Computed values

Crystal; Space group; System; Functional; Remark; Result
tetragonal AuPd14Sc; P4/mmm; neutral point defect Va_Pd (site 2 of 5), 32-atom cell, from the pure elements; r2SCAN meta-GGA; -; E_form 1.0 eV
monoclinic AsP6Sb; Pm; -; rev-vdW-DF2; -; "N(E) within ~0.4 eV of E_F 0.214 states/eV per atom; energy relative to the composition-weighted average of AsP3 and SbP3 in their R3m forms 4.863 meV atom⁻¹"
monoclinic AgB2Cu4Pd11; Pm; far pair; optB88-vdW; doubtful: the cells may differ in a second way, such as a distortion that only some of them made, so their differences needn't come from the stated change; N(E) within ~0.4 eV of E_F 0.458 states/eV per atom
orthorhombic Ge4Pt3Sr2Zn; C222; point defect Si_Ge (site 3 of 3), 1 in 12; BEEF-vdW; doubtful: it includes the strain energy of another functional's geometry; ΔE_sub -0.2 eV